crystal; symmetry; method; bulk modulus [GPa]
Y3FeSb; Pm-3m, No. 221; r2SCAN meta-GGA; 59
P2Se3; P2_1/m, No. 11; DFT (PBEsol); 24